AlCsSe2 in C2/c by SevenNet-l3i5 (machine-learned potential) => formation energy -1.22 eV/atom
RhNaRb2Br6, thin film exposing the (10-10) face, ≈13-Å-thick layer with the outermost Rb substituted by Tl, indices in the ordered crystal's lattice basis by GGA-PBEsol => electron affinity 4.36 eV
Hf6NO in R-3 by HSE => density of states within about 0.4 eV of the Fermi level 0.342 states/eV per atom
PtRhW in I4mm by SevenNet-l3i5 (machine-learned potential) => formation energy -0.26 eV/atom
CoNi2 in Immm by GGA-PBEsol => net magnetic moment 0.98 μB/atom
ordered W0.5Mo0.5 in P4/nmm, (100) facet, 6.7-Å-thick slab by HSE => calculated band gap 0.00 eV
GaNi3Ca2Si4 in P-4m2, Hf(Ca), 1 in every 8 substituted by OFR2 (remark: doubtful: it includes the strain energy of another functional's geometry) => substitution energy -0.14 eV
AlCuPtMn in F-43m, (110) facet, 10.6-Å-thick slab by HSE => work function 4.56 eV
BiY2SbO6 in R3 by rMGGAC => mean electron effective mass 0.65 m_e
high-pressure clinoenstatite (magnesium metasilicate), Cr(Si), 1 in every 8 substituted by HSE => substitution energy 3.53 eV
TiNbAl6 in C2/m by r²SCAN => density of states within about 0.4 eV of the Fermi level 0.308 states/eV per atom
PtIrSi in F-43m, Si(i)^{0}, pure-element reservoirs, 48-atom supercell by LDA (remark: doubtful: it includes the strain energy of another functional's geometry) => formation energy -0.36 eV